DFT results

LiBr (P63/mmc) / GGA-PBE / ε<sub>s</sub> 14.2 [lab value: LiBr (Fm-3m): static permittivity 13.2 (table mostly at 300 K)]